DFT results

hexagonal La7Pt3 (P63mc), structure optimized with r2SCAN by r²SCAN -> product ρλ of resistivity and mean free path (constant mean free path, along a) 39.2 ×10⁻¹⁶ Ω m², product ρλ of resistivity and mean free path (constant mean free path, along c) 26.5 ×10⁻¹⁶ Ω m², product ρλ of resistivity and mean free path (constant mean free path, from the conductivity's mean over directions) 33.8 ×10⁻¹⁶ Ω m²
wurtzite ZnO (P63mc), N on O's site next to a vacancy of O, in its lowest form at each charge by HSE (remark: not checked against measurements) -> lowest principal value of the elastic dipole (positive if it expands the crystal) (charge +2, Fermi level at the valence band top) 12.4 eV, middle principal value of the elastic dipole (positive if it expands the crystal) (charge +2, Fermi level at the valence band top) 12.4 eV, highest principal value of the elastic dipole (positive if it expands the crystal) (charge +2, Fermi level at the valence band top) 16.7 eV